Task: estimate the r2SCAN meta-GGA result for MgPd6In (I4mm).
Answer: enthalpy of formation -0.5 eV per atom